First-principles data

| Crystal | System | Theory | Bond length Ti–O(phenolic) [Å] | Shortest Ti–OH2 bond length [Å] | Longest Ti–O(H2O) bond [Å] |
|---|---|---|---|---|---|
| aqueous [Ti(C6H4O2)(H2O)4]⁺ | octahedral, doublet, ligand bound by 2 phenolic O; ligand, in any protonation state: catecholate | B3LYP-D4/C-PCM with no outer waters | 1.963 | 2.115 | 2.143 |